Calculated properties

1. orthorhombic Cu<sub>2</sub>CdI<sub>4</sub> (No. 42): DFT (PBEsol) hole conductivity effective mass (directional harmonic mean) 0.541 m_e
2. tetragonal WFe<sub>2</sub>Al (No. 123): EAM (force field) lowest optical phonon frequency at Γ (imaginary shown as negative) 155.9 cm^-1
3. TaRu3, (0001) film, about 9 Å thick, with Rh for the outermost Ru: DFT-LDA calculated energy gap 0.00 eV
4. Ga5AlN6 (C222), neutral Ga vacancy (site 2 of 3), 24-atom cell: HSE06 hybrid DFT (remark: doubtful) net spin magnetisation per cell 1 μB
5. monoclinic SnGe<sub>5</sub>Te<sub>6</sub> (No. 6), Sb substitutional on Ge (site 3 of 3), 1 out of 10: DFT (PBEsol) energy of substitution 0.47 eV
6. (100)-oriented tetragonal Ba<sub>2</sub>InO<sub>3</sub>F surface (No. 129), t<sub>film</sub> = 8.3 Å: HSE06 hybrid DFT conduction band minimum below the vacuum level 2.16 eV
7. tetragonal Ni<sub>5</sub>GeSi (No. 123), Al substitutional on Ge, 1 out of 4: DFT-LDA (remark: doubtful: it includes the strain energy of another functional's geometry) energy of substitution -0.73 eV
8. tetragonal IrNi (No. 141): DFT (PBEsol) D(E) averaged from about 0.2 eV below to about 0.2 eV above E<sub>F</sub> 1.091 states/eV per atom, average electron speed at the Fermi level 3.473 10⁵ m/s
9. (100)-oriented tetragonal Np<sub>2</sub>Ni<sub>2</sub>In surface (No. 127), t<sub>film</sub> = 7.0 Å: r2SCAN meta-GGA (remark: not the ground state) D(E) averaged from about 0.2 eV below to about 0.2 eV above E<sub>F</sub> 0.861 states/eV per atom, spin polarisation of the electronic states near the Fermi level 30.85 %, maximum local spin moment 3.989 μB
10. orthorhombic LaTaN<sub>2</sub>O (No. 26), Lu substitutional on La (8-fold site), 1 out of 8: optB88-vdW (remark: doubtful: it includes the strain energy of another functional's geometry) energy of substitution 0.36 eV
11. (11-20)-oriented rhombohedral La<sub>2</sub>Rh surface (No. 166), t<sub>film</sub> = 8.5 Å: optPBE-vdW D(E) averaged from about 0.2 eV below to about 0.2 eV above E<sub>F</sub> 1.170 states/eV per atom
12. TiPt<sub>2</sub>Al, (110) surface slab, ≈8 Å thick, Al → Ga substitution at the outermost Al sites: HSE12s (remark: doubtful) work function Φ 4.41 eV
13. Hf3Mn2Ag (P4/mmm), (110) surface, 4.4 Å film: DFT (PBEsol) magnetic moment per atom 0.44 Bohr magnetons per atom
14. (110)-oriented tetragonal Y<sub>3</sub>Te<sub>2</sub>Se surface (No. 139), t<sub>film</sub> = 8.9 Å: HISS work function Φ 2.51 eV
15. Sn4Si3Ge5 (Cm), Ga substituting for Sn (site 2 of 4), 6.25% Ga: LAK D(E) averaged from about 0.4 eV below to about 0.4 eV above E<sub>F</sub> 0.089 states/eV per atom
16. Sr6N2BiSb (Fm-3m): DFT-LDA Debye temperature derived from elastic moduli 311.2 K